DFT results

When a (010)-oriented VCrAs₂ surface in Pmc2₁, orthorhombic (18.5 Å film) is calculated with DFT (LDA), the density of states N(E) averaged over approximately EF ± 0.2 eV is 0.708 states/eV per atom. We ran DFT-PBEsol on a (112̄0)-oriented Co₂NiSi₆ surface in P3̄m1, trigonal (5.7 Å film) and found that its density of states N(E) averaged over approximately EF ± 0.2 eV is 0.531 states/eV per atom. We ran DFT-PBE on the (10-11) surface of PtAs2 in P-3m1 (10.5 Å film) and found that its density of states N(E) averaged over approximately EF ± 0.2 eV is 0.423 states/eV per atom. When the (100) surface of NbTiO4 in I-4m2 (5.9 Å film) is calculated with DFT-PBEsol, the density of states N(E) averaged over approximately EF ± 0.2 eV is 0.374 states/eV per atom, the spin polarization around the Fermi energy is 7.97 % and the maximum local spin moment is 0.033 Bohr magnetons. When a (100)-oriented ZrCuSi₂ surface in P4/nmm, tetragonal (7.3 Å film) is calculated with DFT-r2SCAN, the density of states N(E) averaged over approximately EF ± 0.2 eV is 0.514 states/eV per atom. We ran DFT-PBE on a (100)-oriented MoP₂ surface in C2/m, monoclinic (7.4 Å film) and found that its density of states N(E) averaged over approximately EF ± 0.2 eV is 0.431 states/eV per atom. When a (112̄0)-oriented Ge₃Si₂C₃ surface in P3m1, trigonal (4.9 Å film) is calculated with PW91, the density of states N(E) averaged over approximately EF ± 0.2 eV is 0.261 states/eV per atom. When a (110)-oriented ordered CoGa₀.₅Al₀.₅ surface in P4/mmm, tetragonal (10.1 Å film) is calculated with DFT (LDA), the density of states N(E) averaged over approximately EF ± 0.2 eV is 0.661 states/eV per atom. We ran DFT-PBE on a (001) slab of Co (about 9 Å thick, with Ru for the outermost Co) and found that its density of states N(E) averaged over approximately EF ± 0.2 eV is 1.394 states/eV per atom, its spin polarization around the Fermi energy is -33.07 % and its maximum local spin moment is 1.707 Bohr magnetons. When a (112̄0) slab of HfAl (about 8 Å thick, with Lu for the outermost Al) is calculated with DFT-r2SCAN (remark: doubtful), the density of states N(E) averaged over approximately EF ± 0.2 eV is 0.922 states/eV per atom. We ran DFT-PBE on the (100) surface of TiNbGeSi3 in C2 (6.3 Å film) and found that its density of states N(E) averaged over approximately EF ± 0.2 eV is 0.587 states/eV per atom. We ran DFT-PBEsol on AuInTe₂ in R3m, rhombohedral and found that its density of states N(E) averaged over approximately EF ± 0.2 eV is 0.222 states/eV per atom and its average band velocity magnitude at EF is 4.425 10⁵ m/s. We ran DFT-PBE on a (112̄0)-oriented CoFe surface in P6̄m2, hexagonal (7.3 Å film) and found that its density of states N(E) averaged over approximately EF ± 0.2 eV is 1.005 states/eV per atom, its spin polarization around the Fermi energy is -75.72 % and its maximum local spin moment is 2.850 Bohr magnetons. We ran DFT-PBE on a (112̄0)-oriented LaY surface in R3m, rhombohedral (3.7 Å film) and found that its density of states N(E) averaged over approximately EF ± 0.2 eV is 2.714 states/eV per atom. We ran DFT-r2SCAN on the (110) surface of RuFe2Ni in P4/mmm (4.2 Å film) (remark: doubtful: the cells may differ in a second way, such as a distortion that only some of them made, so their differences needn't come from the stated change) and found that its density of states N(E) averaged over approximately EF ± 0.2 eV is 0.807 states/eV per atom, its spin polarization around the Fermi energy is 3.29 % and its maximum local spin moment is 3.168 Bohr magnetons. When a (112̄0)-oriented Si₂CGe surface in R3m, rhombohedral (5.1 Å film) is calculated with DFT (LDA), the density of states N(E) averaged over approximately EF ± 0.2 eV is 0.320 states/eV per atom.